Computed values

transition-state theory on rev-vdW-DF2//r²SCAN+rVV10 (no better than guessing on published processes) gives the initial uptake of trichloro(cyclopentadienyl)hafnium with no inhibitor on clean TiN(100) vs. a-SiO2 with 4.1 OH/nm² (precursor at 10 Pa) (remark: this method missed its lab check on sticking probabilities; first steps on ideal surfaces, not a film's selectivity; one patch of a glass that a learned potential made; the slab has a lower form; this approach missed its lab check on selectivity; uptake on SiO2 may be too low; uptake on TiN(100) may be too high) a log10 of the uptake rate on TiN(100) over that on SiO2 at 150 °C of 2.3 and a log10 of the uptake rate on TiN(100) over that on SiO2 at 250 °C of 3.1.